| Compound | Space group | System | Functional | Remark | Result |
|---|---|---|---|---|---|
| stibnite Sb2S3 | - | Ir replacing Sb (3-fold site), 1 in 24 | rev-vdW-DF2 | doubtful: it includes the strain energy of another functional's geometry | substitution energy 0.6 eV |
| CaY2Pd | P4/mmm | neutral vacancy on the Pd sublattice, 32-atom cell | r²SCAN | - | density of states within about 0.4 eV of the Fermi level 1.002 states/eV per atom |
| Cu7BiO12 | Im-3 | neutral Bi-on-Cu antisite (4-fold site), 40-atom cell | HSE | - | density of states within about 0.4 eV of the Fermi level 0.247 states/eV per atom |
| Ga2SnI6 | R3 | free-standing 2D crystal, 1 layer | rVV10 | - | electron affinity 4.1 eV |
| TiCoSi | P31m | Y replacing Ti, 1 in 9 | r²SCAN+SOC | - | substitution energy 1.4 eV |
| Zr3Ta2Ti3Si8 | Pm | - | HSE03 | - | density of states within about 0.4 eV of the Fermi level 0.411 states/eV per atom |
| Cu2HgSiSe2Te2 | Fmm2 | In replacing Hg, 1 in 4 | HSE | doubtful: it includes the strain energy of another functional's geometry | substitution energy 0.2 eV |
| RbVO3 | Pbcm | (010) surface, 5.7 Å film | HSE | - | ionization potential 7.3 eV |
| Ti4IrCu | P4/mmm | (110) surface, 8.5 Å film | r²SCAN | - | mean distance to the nearest neighbour 2.571 Å; distance between the film's outermost nuclei 6.518 Å; shortest distance between two atoms 2.553 Å |
| La5CS4 | - | (110)-oriented slab, about 13 Å thick ({210} on the underlying cubic axes), with Ce for the outermost La | r²SCAN | - | work function 2.4 eV |
| Rh3Co3Ru2 | P2/m | - | r²SCAN | - | energy of formation 0.1 eV per atom |
| In3NP2 | Imm2 | (100) surface, 7.9 Å film | MS-PBEl | doubtful: it includes the strain energy of another functional's geometry | surface energy 0.6 J/m² |